NaBaCoFeO₄ (Pc); DFT (r2SCAN); computed smallest valence-to-conduction band separation at the same k-point 1.16 eV
epsilon-FeO(OH); r2SCAN+U+rVV10; computed smallest valence-to-conduction band separation at the same k-point 2.24 eV
C8H10O2S2 (P1); r2SCAN+D4; computed smallest valence-to-conduction band separation at the same k-point 3.43 eV
ZnThO₃ (Pnma); hybrid DFT (HSE06); computed smallest valence-to-conduction band separation at the same k-point 5.08 eV
Hf2N2S (P-3m1); hybrid DFT (HSE06); computed smallest valence-to-conduction band separation at the same k-point 2.98 eV; ρ 9.74 g/cc; energy relative to competing phases 17 meV atom⁻¹
Li5InTe4 (I-42m); HSEsol; computed smallest valence-to-conduction band separation at the same k-point 2.27 eV; ρ 4.10 g/cc
NbSeI₃ (C2/c); hybrid DFT (HSE06); computed smallest valence-to-conduction band separation at the same k-point 1.51 eV
Cs3SeI (Pnma); hybrid DFT (HSE06); computed smallest valence-to-conduction band separation at the same k-point 2.11 eV
CsBaF₃ (R3c); hybrid DFT (HSE06); computed smallest valence-to-conduction band separation at the same k-point 7.64 eV
CsNa₂TaS₄ (I4̄2m); hybrid DFT (HSE06); computed smallest valence-to-conduction band separation at the same k-point 3.56 eV
RbOH·3H₂O (Amm2); r2SCAN+rVV10; computed smallest valence-to-conduction band separation at the same k-point 5.50 eV
CrSbTe (P2₁3); DFT (PBE); computed smallest valence-to-conduction band separation at the same k-point 0.75 eV